Computed values

Q: What does r2SCAN give for Tl2PbMgO6 [No. 146]?
A: The calculated band gap is 0.50 eV.

Task: estimate the HSE06 result for KZnGaF6 [No. 74].
Answer: calculated band gap 6.33 eV

Task: estimate the r2SCAN result for CsC8 [P6/mmm].
Answer: calculated band gap 0.00 eV
When CsC8 (phase not stated) is measured, the band gap is 0 eV (a metal, no gap).

Q: What does HSE06 give for Y6SiTe3Se2 [No. 12]?
A: The calculated band gap is 0.00 eV.

Q: What does HSE06 give for Y8PtTe4S3 [No. 166]?
A: The calculated band gap is 0.00 eV.

Q: What does r²SCAN+U give for LiAgCo2F8 [No. 65]?
A: The calculated band gap is 0.11 eV.

Task: estimate the HSE06 result for HfH2S [No. 160].
Answer: calculated band gap 1.05 eV

Q: What does HSE06 give for double perovskite Ba2CaMoO6?
A: The calculated band gap is 3.46 eV.